At the LAK level, a neutral vacancy on the Ge sublattice (site 1 of 2) in Ge3N8Si3 (space group P3, no. 143) (cell size N_atoms = 28) shows a total spin magnetic moment of the cell of 4 Bohr magnetons and a max. atomic spin moment m_s of 0.699 Bohr magnetons. At the GGA-PBEsol level, Co replacing Au in L12 AuCu3 (1 out of 8) (remark: doubtful) shows a total spin magnetic moment of the cell of 1.1 Bohr magnetons. At the GGA-PBEsol level, a neutral vacancy on the Nb sublattice in La3NbO7 (space group Cmcm, no. 63) (cell size N_atoms = 44) (remark: doubtful: the moment doesn't fit the electron count, so bands are partly filled on this k-mesh) shows a total spin magnetic moment of the cell of 4.819 Bohr magnetons and a max. atomic spin moment m_s of 0.604 Bohr magnetons. According to LDA, Co replacing Ge in Cu2GeTe4Zn (space group I-4, no. 82) (1 out of 4) (remark: doubtful: the moment doesn't fit the electron count, so bands are partly filled on this k-mesh) has a total spin magnetic moment of the cell of 2.047 Bohr magnetons and a max. atomic spin moment m_s of 1.746 Bohr magnetons. At the LDA level, Ag replacing Pb (8-fold site) in orthorhombic lead zirconium oxide (1 out of 8) (remark: doubtful) shows a total spin magnetic moment of the cell of 0.000 Bohr magnetons and a max. atomic spin moment m_s of 0.000 Bohr magnetons. At the PBEsol+D3(BJ) level, a neutral vacancy on the P sublattice (site 4 of 7) in Al3Ga2In2P7 (space group R3m, no. 160) (cell size N_atoms = 42) (remark: doubtful) shows a total spin magnetic moment of the cell of 0.321 Bohr magnetons and a max. atomic spin moment m_s of 0.038 Bohr magnetons. At the GGA-PBEsol level, a neutral Mn vacancy in RbCuMnTe2 (space group Imm2) (30-atom cell) (remark: doubtful: it relaxed to a cell whose proportions differ from the given one's by over 8%) shows a total spin magnetic moment of the cell of 3.248 Bohr magnetons and a max. atomic spin moment m_s of 3.810 Bohr magnetons. At the r²SCAN level, Rh replacing Co in Co3CuMg2O8 (space group R3m, no. 160) (1 out of 6) shows a total spin magnetic moment of the cell of 4 Bohr magnetons and a max. atomic spin moment m_s of 0.567 Bohr magnetons. At the HSE level, a neutral vacancy on the Cr sublattice (site 1 of 2) in Cr4Se8Sn (space group R-3m, no. 166) (cell size N_atoms = 26) shows a total spin magnetic moment of the cell of 17.75 Bohr magnetons and a max. atomic spin moment m_s of 3.075 Bohr magnetons. According to GGA-PBEsol, a neutral vacancy on the At sublattice in AtCuO2Sr2 (space group R-3m, no. 166) (cell size N_atoms = 42) has a total spin magnetic moment of the cell of 0.926 Bohr magnetons and a max. atomic spin moment m_s of 0.010 Bohr magnetons. According to LDA, Sn substituting for Ni in Ni3In (space group P63/mmc) (1 in 18) (remark: doubtful) has a total spin magnetic moment of the cell of 0.000 Bohr magnetons. At the GGA-PBEsol level, a neutral vacancy on the In sublattice (site 2 of 3) in Al5As7In3P (space group Pm, no. 6) (cell size N_atoms = 32) (remark: doubtful) shows a total spin magnetic moment of the cell of 0.213 Bohr magnetons and a max. atomic spin moment m_s of 0.041 Bohr magnetons. At the LDA level, Hg replacing Ga (site 2 of 2) in Al3BGa2N6 (space group R3, no. 146) (1 out of 8) shows a total spin magnetic moment of the cell of 1 Bohr magnetons and a max. atomic spin moment m_s of 0.180 Bohr magnetons. At the r²SCAN+rVV10 level, Sb replacing Se in Cd6MgSeTe6 (space group R3m, no. 160) (1 out of 4) shows a total spin magnetic moment of the cell of 1 Bohr magnetons and a max. atomic spin moment m_s of 0.302 Bohr magnetons. At the revPBE0 level, Fe substituting for Si in Cu2CdSiS4 (space group Pmn21) (1 in 4) shows a total spin magnetic moment of the cell of 4 Bohr magnetons and a max. atomic spin moment m_s of 3.782 Bohr magnetons. According to r²SCAN, Ga substituting for Cd in CdCr2SnO6 (space group R3) (1 in 4) has a total spin magnetic moment of the cell of 24.93 Bohr magnetons and a max. atomic spin moment m_s of 3.027 Bohr magnetons.